Simulation summary

Au(111) with a terrace F coverage of 7.7 nm⁻², etch step *AuF2 + *F → AuF3(g) (the Au is an adatom, and takes F from the terrace), cell area 1.16 nm²
functional: r²SCAN+rVV10
remark: a structure isn't fully relaxed
Bader charge of the reacting F atom at the transition state: -0.53 e

Cu(100) with a terrace F coverage of 1.0 nm⁻², etch step *CuF + *F → CuF2(g) (the Cu is an adatom, and takes F from the terrace), cell area 1.01 nm²
functional: r²SCAN+rVV10
Bader charge of the reacting F atom at the transition state: -0.73 e

F-terminated m-HfO2(-111) (18.3 F nm⁻²), ligand transfer F* + BCl3 → Cl* + BFCl2, which hands Cl to a top Hf atom (originally bonded to 5 F and 3 O; already with 2 Cl in place of as many F; already 2.8 Å from its original site), cell area 1.31 nm²
functional: r²SCAN+rVV10
remark: other bonds change too; the starting surface has a lower form; the surface is metastable, as it has a lower form
Bader charge of the reacting F atom at the transition state: -0.87 e
Bader charge of the reacting B atom at the transition state: 2.20 e
Bader charge of the reacting Cl atom at the transition state: -0.60 e

fluorinated α-phase Al2O3(0001) with 15.3 F per square nanometre, ligand transfer F* + BCl3 → Cl* + BFCl2, which hands Cl to a top Al atom (originally bonded to 3 O and 3 F), cell area 1.37 nm²
functional: r²SCAN+rVV10
Bader charge of the reacting F atom at the transition state: -0.89 e
Bader charge of the reacting B atom at the transition state: 2.16 e
Bader charge of the reacting Cl atom at the transition state: -0.69 e

(111)-oriented TiN terminated by a full monolayer of fluorine instead of the next plane of nitrogen, reaction F* + SiMe3(NMe2) → NMe2* + SiMe3F (SiMe3(NMe2) = (dimethylamino)trimethylsilane), supercell area of 0.93 nm²
functional: r²SCAN+rVV10
remark: a structure isn't fully relaxed
Bader charge of the reacting F atom at the transition state: -0.87 e
Bader charge of the reacting Si atom at the transition state: 2.98 e
Bader charge of the reacting N atom at the transition state: -1.16 e

fluorinated β-phase Ga2O3(010) with 11.6 F per square nanometre, ligand transfer F* + SiHCl(CH3)2 → H* + SiFCl(CH3)2, which hands H to a top Ga atom (originally bonded to 3 F and 2 O), cell area 1.37 nm²
functional: r²SCAN+rVV10
remark: the surface is metastable, as it has a lower form
Bader charge of the reacting F atom at the transition state: -0.81 e
Bader charge of the reacting Si atom at the transition state: 2.92 e
Bader charge of the reacting H atom at the transition state: -0.48 e